Within optB88-vdW//rev-vdW-DF2, the surface dissociation step CH<sub>3</sub>CHNCH<sub>3</sub>* + * → CH<sub>3</sub>CNCH<sub>3</sub>* + H* on Al/Rh-terminated RhAl(110) (remark: not checked against measurements) is found to have a ΔE<sub>r</sub> (each adsorbed species calculated separately) of -0.39 eV. The etch step *Mo + *I → MoI(g) (the Mo is an adatom, and takes I from the terrace) on Mo(110) at a terrace loading of 0.9 I/nm² (1.12 nm² surface cell) was studied in r²SCAN+rVV10 (remark: not checked against measurements; the open-shell product is less sure), where its reaction energy to the separated products equals 5.93 eV and its energy change on desorption of the gaseous product equals 5.78 eV. the surface dissociation step CH<sub>3</sub>NCH<sub>2</sub>* + * → CH<sub>3</sub>NCH* + H* on N/Ti-terminated TiN(100) was studied in r²SCAN+rVV10//rev-vdW-DF2 (remark: not checked against measurements), where its ΔE<sub>r</sub> (each adsorbed species calculated separately) equals 0.48 eV. the surface dissociation step CNH<sub>2</sub>* + * → CNH* + H* on Al/Co-terminated CoAl(110) was studied in RPBE//rev-vdW-DF2 (remark: not checked against measurements), where its ΔE<sub>r</sub> (each adsorbed species calculated separately) equals 0.15 eV. Within optB88-vdW//rev-vdW-DF2, the reaction Al(N(CH3)2)2(CH3)* → Al(N(CH3)2)(CH3)* + N(CH3)2* on Al-terminated Al3Ta(110) (remark: this method puts whole depositions too far uphill) is found to have a ΔE<sub>r</sub> (each adsorbed species calculated separately) of 0.34 eV. Within rev-vdW-DF2//r²SCAN+rVV10, the reaction C5H9O2* → C5H9O* + O* at a full inhibitor layer of pivalic acid (bound by tBuCOOH → C5H9O2* + ½ H2; 3.8 per nm²) on pristine Ru(0001) (1.57 nm² supercell) (remark: r2SCAN+rVV10 missed its lab check on layers' densities and losses; the products may lie far above their lowest places) is found to have a heat of reaction at the DFT energy level (ΔE), to adsorbed products of 0.44 eV. Within rev-vdW-DF2, CH<sub>2</sub>CNCH<sub>2</sub>* → CH<sub>2</sub>NC* + CH<sub>2</sub>* on Si-terminated CoSi<sub>2</sub>(111) (remark: not checked against measurements) is found to have a ΔE<sub>r</sub> (each adsorbed species calculated separately) of 0.19 eV. The reaction [C4H7O2]* + Hf(NMe2)4 → NMe2* + [C4H7O2]Hf(NMe2)3 (Hf(NMe2)4 = tetrakis(dimethylamido)hafnium) at a full inhibitor layer of butanoic acid (bound by nPrCOOH + OH* → C4H7O2* + H2O; 3.4 per nm²) on a-SiO<sub>2</sub> slab with 4.1 surface OH per nm² (1.45 nm² supercell) was studied in HSE06-D3(BJ)//r²SCAN+rVV10 (remark: not checked against measurements; one patch of a glass that a learned potential made; the separated products may be too high; the slab has a lower form), where its energy of the separated products relative to the separated reactants equals -0.27 eV.